First-principles data

| Formula | Symmetry | Case | Method | Result |
|---|---|---|---|---|
| C12H4I4O2S4 | P-1 | at 4.5 GPa | r2SCAN+D3(BJ) | d_max from S to its first coordination shell 1.715 Å; ΔV/V_0 -16.28 % |
| triclinic C10H20N6NiO8S2 | P-1 | at 2 GPa | rVV10 | d_max from S to its first coordination shell 1.731 Å; ΔV/V_0 -6.962 % |
| monoclinic Sn4S2OSe3Te2 | Pm | (001) plane strained biaxially by +0.8% | r2SCAN+rVV10 | d_max from S to its first coordination shell 2.639 Å; lattice strain Δd/d_0 of the (001) planes -0.694 % |
| monoclinic AuAgS4 | P2/c | (001) plane strained biaxially by +2% | DFT-HSE06 | d_max from S to its first coordination shell 2.038 Å; lattice strain Δd/d_0 of the (001) planes -1.249 % |